We ran ωB97M-V//ωB97X-D3(BJ) on loss of Cl⁻ from gaseous SiCl₃(NH₂)⁻ to give SiCl₂(NH₂) (remark: not checked against measurements) and found that its ΔE_diss(0 K) is 1.55 eV.
We ran r2SCAN+rVV10 on polar o-HfO₂ with 6.25% of the cations replaced by Si (ε_xx = ε_yy = -2% referred to the polar phase's (111) plane, this phase's own lowest-energy orientation, one SQS realization, Hf₃₀Si₂O₆₄) and found that its effective coordination number of Si is 5.3, its average bond distance of Si to its bonded neighbors is 1.789 Å, its effective coordination number of Hf is 6.4, its average bond distance of Hf to its bonded neighbors is 2.104 Å, its effective coordination number of O is 3.1 and its average bond distance of O to its bonded neighbors is 2.069 Å.
We ran r2SCAN+rVV10 on ZrO₂:(Al,F) in the polar Pca2₁ phase, 12.5% cation-site Al and 6.25% anion-site F (zero stress, one Zr₂₈Al₄O₆₀F₄ special quasirandom structure (SQS)) (remark: the polar phase is strongly distorted; a more distorted form of the stress-free polar phase is lower) and found that its mean Born dynamical charge of Al is 3.40 e, its mean Born dynamical charge of Zr is 5.27 e, its mean Born dynamical charge of O is -2.58 e and its mean Born dynamical charge of F is -1.50 e.
We ran r²SCAN on Si at the Σ9 symmetric tilt grain boundary with [11̄0] tilt axis and (221) habit plane in fcc Rh (substitutional at the most open Rh site, one solute per 0.87 nm²) (remark: this method missed its lab check) and found that its solute segregation energy, referenced to a substitutional site in bulk Rh (negative values favour segregation) is -0.22 eV.
When the Zr-Ag compound Zr₂Ag (I4/mmm) (at the r2SCAN equilibrium geometry) is calculated with r²SCAN, the ρλ along the a axis at constant λ is 17.8 ×10⁻¹⁶ Ω m², the c-axis ρ₀λ figure of merit in the constant-mean-free-path approximation is 15.6 ×10⁻¹⁶ Ω m² and the constant-mean-free-path ρλ (harmonic mean over the three principal axes) is 17.0 ×10⁻¹⁶ Ω m².
When the initial uptake of HfCl4 after the inhibitor CF3COOH (100 Pa; a layer with a one-molecule gap in each cell wherever it stays) on clean W(110) vs. a-Si₃N₄ bearing 4.3 NH₂/nm² and 4.3 NH/nm² (precursor partial pressure 10 Pa) is calculated with transition-state theory on optB88-vdW//r2SCAN+rVV10 (no better than guessing on published processes) (remark: r2SCAN+rVV10 missed its lab check on sticking probabilities; first steps on ideal surfaces, not a film's selectivity; one patch of a glass that a learned potential made; the limits are for a further step that takes 1 s or no time; the slab has a lower form; this approach missed its lab check on selectivity; uptake on Si3N4 may be too high; uptake on W(110) is rough), the lower limit of log_10[R_uptake(W(110))/R_uptake(Si₃N₄)] at 350 °C is 0.4 and the orders of magnitude by which uptake on W(110) is faster than on Si₃N₄ at 350 °C, upper limit is 3.8.
When the reaction W(CH3)6(g) → W(s) + 6 CH3(g) is calculated with rev-vdW-DF2 (remark: this method missed its lab check, putting depositions too far uphill), the E_elec(products) − E_elec(reactants) is 7.52 eV, the ΔG_rxn (200 °C, each gas at 1 bar) is 3.20 eV, the ΔG_rxn (300 °C, each gas at 1 bar) is 2.43 eV and the ΔG_rxn (400 °C, each gas at 1 bar) is 1.66 eV.
When the etch step (*O)Si(OH)3 + H2O(g) + NH3(g) → *OH + NH3(g) + Si(OH)4(g) (H2O breaking the last Si-O back bond, with NH3 as the proton's relay; once the site has reacted with 2 H2O) on hydroxylated (101) face of α-cristobalite (SiO₂) bearing 4.9 Q³ silanols per nm² (1.63 nm² slab model) is calculated with r2SCAN+rVV10 (remark: this method missed its lab check on barriers), the activation energy from the adsorbed state is 1.09 eV, the ΔE_TS vs. isolated reactants is -0.25 eV, the backward barrier from a reaction intermediate is 0.86 eV and the effective activation energy E_a,eff (largest rise from any state to any subsequent state, desorption included) is 2.04 eV.
We ran ωB97M-V//ωB97X-D3(BJ) on the gas-phase dissociation CF3CF2CH3⁻ (much stretched) → CH3CF2CF2 + F⁻ (parent molecule: 1,1,1,2,2-pentafluoropropane) (remark: not checked against measurements; the ion is at best metastable) and found that its ΔE_diss(0 K) is 1.17 eV.
When the removal of one surface atom as SiCl3(g) on initially clean Si(100)-p(2×2) with buckled dimers after adsorption of 6.8 HCl molecules per nm² (A = 1.18 nm² per surface cell) is calculated with HSE06//r2SCAN+rVV10 (remark: not checked against measurements; a rebuilt layer, which a real surface needn't reach; an upper bound), the removal energy of the most easily removed site found, with surface species providing any ligands is 2.71 eV.
When an unsaturated bond on a Si atom bonded to three O atoms, close to the interface of SiO₂ on Si₀.₇₅Ge₀.₂₅(110) strained to match Si (4.3 Å into the amorphous SiO2 from interface 2, total charge 0, reaction: Si• + H2O → Si-OH + H) is calculated with LC-ωPBE + transition-state theory with a kT/h prefactor (remark: one path at one site in one model; an end point may not be fully relaxed; not checked against measurements), the base-10 logarithm of the zero-point-corrected forward rate in s⁻¹ at 125 °C is 7.5, the base-10 logarithm of the zero-point-corrected forward rate in s⁻¹ at 400 °C is 10.0, the log10 of the backward rate constant in s⁻¹, including ZPE correction, at 125 °C is -4.4 and the log10 of the backward rate constant in s⁻¹, including ZPE correction, at 400 °C is 2.9.
We ran r2SCAN+rVV10 on Hf(NEtMe)4 adsorbed on β-Si3N4(0001) with 6.0 NH2 and 6.0 NH per nm² (undissociated, 0.67 molecules/nm²) and found that its shortest donor-H-to-acceptor distance in N-H···N hydrogen bonds from the surface is 2.31 Å, its largest Δd(Hf-N) on adsorption is 0.016 Å and its largest Δd(C-N) on adsorption is 0.010 Å.